First-principles data

Crystal & Symmetry & Case & Theory & Remark & Result \\
\hline
one Zn atom on free-standing pristine monolayer 1T-ZrS2 & - & where it lands & r²SCAN+rVV10 & - & Bader charge of Zn 0.95 e; shortest Zn-S distance 2.23 Å \\
wurtzite zinc monoxide & - & S$_\text{O}$-Na$_\text{Zn}$ complex, q = +3 & r2SCAN & - & Bader charge of Zn (mean over 2 atoms 3.6 Å from the defect's centre) 1.27 e; Bader charge of O (one atom 4.0 Å from the defect's centre) -1.27 e; Bader charge of O (mean over 2 atoms 4.1 Å from the defect's centre) -1.28 e; Bader charge of Zn (mean over 2 atoms 4.1 Å from the defect's centre) 1.20 e \\
HfN (hafnium(III) nitride) & Fm$\bar{3}$m & Zn$_\text{i}$ diffusion & r2SCAN & - & Bader charge of Zn (in the lowest state) -1.11 e; magnetic moment of Zn (in the lowest state) 0.0 μB; relaxation volume (in the lowest state) 22.8 Å³; shortest Zn-N distance (in the lowest state) 1.85 Å; shortest Zn-Hf distance (in the lowest state) 2.39 Å \\
single Zn atom on freestanding 1H-MoS$_{2}$ monolayer with two adjacent S column vacancies (four S atoms missing) & - & adatom at its binding site & r²SCAN+rVV10 & - & Bader charge of Zn 0.32 e; Hirshfeld moment of Zn 0.00 μB; net spin moment 0 μB; shortest Zn-S distance 2.44 Å; shortest Zn-Mo distance 2.58 Å \\
Ru (elemental ruthenium) & P6$_{3}$/mmc & substitutional Zn on the Ru site at the maximum of the generalized stacking fault energy (GSFE) curve for 1/3[$\bar{1}$2$\bar{1}$0] slip on the (10$\bar{1}$0) plane & r2SCAN & - & Bader charge of Zn (on the site nearest the fault plane) 0.32 e; distance from Zn to its nearest atom (on the site nearest the fault plane) 2.557 Å; Bader charge of Zn (far from the fault) 0.31 e; distance from Zn to its nearest atom (far from the fault) 2.664 Å; relaxation volume (far from the fault) 0.4 Å³ \\
interstitial Zn atom in borosilicate glass with a B:Si ratio of 4:15 & - & 0 charge state, average over supercells & r2SCAN & the glass is a bond-switching model & Bader charge of Zn (at the transition state of migration) 0.14 e; net spin moment (at the transition state of migration) 0 μB; distance from Zn to its nearest atom (at the transition state of migration) 2.58 Å; strain energy of the glass (at the transition state of migration) 0.36 eV \\
H–Si(100)(2×1) with one Si–H bond per dimer atom & - & Zn atom (in CH3Zn; bonded to C, and to Si of the surface) of reacted ZnMe2 (split into CH3Zn (on Si) and CH3 (on Si)), adsorbate coverage of 0.85 per nm² & r²SCAN on r²SCAN+rVV10 geometries & other products may be lower & Bader charge of Zn (ground state) 0.52 e; Bader charge of Zn (with the core hole, counting its charge) 0.85 e; adsorbate's gain of Bader electrons with the core hole (which overstates the charge transfer) 0.54 \\
bare a-InGaZnO$_{4}$ & - & surface Zn atom (bonded to 3 O, and to C of the adsorbate; 1.0 Å below the adsorbate-free surface's top heavy atom) beside intact adsorbed AlEt3, adsorbate coverage of 0.86 per nm² & r²SCAN on r²SCAN+rVV10 geometries & one small patch, and a learned potential made the glass; at best metastable, as a reacted form is lower & Bader charge of Zn (ground state) 1.18 e; Bader charge of Zn (with the core hole, counting its charge) 1.75 e \\
one Zn atom on free-standing monolayer 1H-WS2 with two neighbouring S vacancies in the upper face & - & where it lands from above & r²SCAN+rVV10 & - & Bader charge of Zn 0.30 e; Hirshfeld moment of Zn 0.22 μB; net spin moment 2 μB; shortest Zn-W distance 2.59 Å \\
alpha-Al2O3 & R-3c & C on Al's site next to Zn on Al's site, charge 0, atom: Zn with 6 O at 1.91 to 2.19 Å, part of the defect & r2SCAN & - & Bader charge of Zn (ground state) 1.37 e \\
Zn_i in amorphous Ta$_{50}$Si$_{20}$N$_{30}$ & - & seeded in the largest open-volume sites and relaxed, site-averaged & r2SCAN & a learned potential made the glass & Bader charge of Zn (at the easiest hop's saddle) -0.26 e; Bader volume of Zn (at the easiest hop's saddle) 14.4 Å³; magnetic moment of Zn (at the easiest hop's saddle) 0.0 μB; distance from Zn to its nearest atom (at the easiest hop's saddle) 2.25 Å \\
Zn atom occupying an Ta site in amorphous Ta$_{2}$N & - & unweighted average over sites & r2SCAN & a learned potential made the glass & Bader charge of Zn 0.23 e; Bader volume of Zn 12.8 Å³; magnetic moment of Zn 0.0 μB; distance from Zn to its nearest atom 2.12 Å \\
single Zn atom on freestanding 1T-HfS$_{2}$ monolayer with one S vacancy in the top S layer & - & adsorbed from below & r²SCAN+rVV10 & - & Bader charge of Zn 0.04 e; Hirshfeld moment of Zn 0.00 μB; net spin moment 0 μB; shortest Zn-S distance 3.56 Å \\
TiN & Fm-3m & Zn migration by the interstitial mechanism & r2SCAN & - & Bader charge of Zn (at the transition state) 0.76 e; magnetic moment of Zn (at the transition state) 0.0 μB; relaxation volume (at the transition state) 20.5 Å³; shortest Zn-N distance (at the transition state) 1.77 Å; shortest Zn-Ti distance (at the transition state) 2.14 Å \\
zinc-blende ZnS(110), with one H2S for each top Zn, a third of them split into SH and H & - & surface Zn atom (bonded to 4 S; 2.0 Å below the surface's top heavy atom; one of 6 alike) & r²SCAN on r²SCAN+rVV10 geometries & the surface is metastable, as it has a lower form & Bader charge of Zn (ground state) 0.93 e; Bader charge of Zn (with the core hole, counting its charge) 1.42 e; range of the initial-state Zn 2p3/2 shifts over the like atoms (highest less lowest) 0.48 eV \\
single Zn atom on freestanding GaS monolayer with one S vacancy in the top S layer & - & adsorbed from below & r²SCAN+rVV10 & - & Bader charge of Zn 0.03 e; Hirshfeld moment of Zn 0.00 μB; net spin moment 0 μB; shortest Zn-S distance 3.71 Å \\
(101) surface of α-cristobalite SiO$_{2}$ with a single-silanol density of 4.9 nm⁻² & - & Zn atom (in C2H5Zn; bonded to C, and to O of the surface) of the adsorbed product of the step O-SiMe3* + ZnEt2 → O-ZnEt* + SiMe3Et (earlier: SiMe3(NMe2) binds at O-H and loses NMe2 as HNMe2), adsorbate coverage of 0.61 per nm² & r²SCAN on r²SCAN+rVV10 geometries & the product may have lower forms & Bader charge of Zn (ground state) 1.03 e; Bader charge of Zn (with the core hole, counting its charge) 1.60 e; adsorbate's gain of Bader electrons with the core hole (which overstates the charge transfer) 0.20 \\
Zn_i in amorphous LaAlO$_{3}$ & - & charge +2 e, most stable site in each amorphous cell, cell-averaged & r2SCAN & a learned potential made the glass & Bader charge of Zn 1.28 e; net spin moment 0 μB \\
clean (110) surface of molybdenum & - & Zn atom (bonded to 4 Mo of the surface) of the adsorbed product of the step ZnEt* → Zn* + Et* (earlier: ZnEt2 dissociates at its bond to Et), adsorbate coverage of 0.89 per nm² & r²SCAN on r²SCAN+rVV10 geometries & the product may have lower forms & Bader charge of Zn (ground state) -0.18 e; Bader charge of Zn (with the core hole, counting its charge) -0.13 e; adsorbate's gain of Bader electrons with the core hole (which overstates the charge transfer) 0.93 \\
Zn single atom + 21.8° 5/7 tilt GB (B-B bonds) in free-standing h-BN monolayer & - & adsorbed from below & r²SCAN+rVV10 & - & Bader charge of Zn 0.03 e; Hirshfeld moment of Zn 0.00 μB; net spin moment 0 μB; shortest Zn-B distance 3.38 Å \\
Al$_{3}$Sc (scandium trialuminide) & Pm$\bar{3}$m & vacancy-mediated zinc diffusion, on the Al sublattice, in a pair with one Al vacancy & r2SCAN & - & Bader charge of Zn (in the lowest state) -0.78 e; magnetic moment of Zn (in the lowest state) 0.0 μB; relaxation volume (in the lowest state) -1.9 Å³; shortest Zn-Al distance (in the lowest state) 2.85 Å; shortest Zn-Sc distance (in the lowest state) 2.90 Å \\
WN & Pm-3m & Zn on W's site & r2SCAN & - & Bader charge of Zn 0.95 e; magnetic moment of Zn 0.0 μB; relaxation volume -0.6 Å³; shortest Zn-N distance 2.09 Å \\
RuAl & Pm-3m & Zn migration by the vacancy mechanism, on Al's site, paired with a vacancy of Al & r2SCAN & a structure wasn't relaxed in its final electronic state & Bader charge of Zn (at the transition state) 0.27 e; magnetic moment of Zn (at the transition state) 0.01 μB; relaxation volume (at the transition state) 1.6 Å³; shortest Zn-Ru distance (at the transition state) 2.57 Å; shortest Zn-Al distance (at the transition state) 2.94 Å \\
one Zn atom on defect-free freestanding single-layer 1H-NbS$_{2}$ & - & adatom at its binding site & rev-vdW-DF2 & - & Bader charge of Zn 0.81 e; Hirshfeld moment of Zn 0.00 μB; net spin moment 0 μB; shortest Zn-S distance 2.30 Å; shortest Zn-Nb distance 2.85 Å \\